Task: estimate the PBEsol result for NaLiZn3Te4 (P-43m).
Answer: average electron effective mass 0.11 m₀

Task: estimate the PBE+D3(BJ) result for a 2D sheet of ordered ZrSe$_{1.5}$S$_{0.5}$ (#8) (thickness 1 layer).
Answer: average electron effective mass 0.36 m₀

Q: What does r²SCAN give for Ba4HfZrPb2O12 (I4/mmm)?
A: The average electron effective mass is 0.22 m₀.

Q: What does LDA give for a 2D sheet of O1 Pb1 (#31) (2 monolayers) (remark: doubtful)?
A: The average electron effective mass is 0.29 m₀.